DFT results

When a neutral Te antisite on the Ga site in LaGaTe3 (P3m1) (supercell of 35 atoms) is calculated with optB88-vdW, the computed highest occupied to lowest unoccupied eigenvalue gap is 0.059 eV.
When a neutral Se antisite on the W site (site 1 of 4) in W4SSe7 (P3m1) (supercell of 36 atoms) is calculated with PBE+D3(BJ), the computed highest occupied to lowest unoccupied eigenvalue gap is 0.000 eV.
We ran PBE+D3(BJ) on a neutral S antisite on the Te site (site 1 of 2) in InGa3Te2S2 (P3m1) (supercell of 32 atoms) and found that its computed highest occupied to lowest unoccupied eigenvalue gap is 0.101 eV.
We ran PBEsol on Al replacing Si (next to 4 Si) in SnSi5 (Imm2) (20% Al doping) and found that its computed highest occupied to lowest unoccupied eigenvalue gap is 0.000 eV.
When the neutral C vacancy (site 1 of 3) in Ge2SiC3 (Cm) (supercell of 36 atoms) is calculated with PBE, the computed highest occupied to lowest unoccupied eigenvalue gap is 0.000 eV.
When Sr4Au4AsPBi2 (Imm2) is calculated with r2SCAN, the computed highest occupied to lowest unoccupied eigenvalue gap is 0.100 eV.
We ran PBE on TiVO3 (R-3) (remark: not the ground state) and found that its computed highest occupied to lowest unoccupied eigenvalue gap is 0.000 eV.
When Ge replacing Ga in ThGa2 (I41/amd) (+1.6% biaxial strain in the (001) plane, 1/20 doping) is calculated with PBEsol, the computed highest occupied to lowest unoccupied eigenvalue gap is 0.000 eV.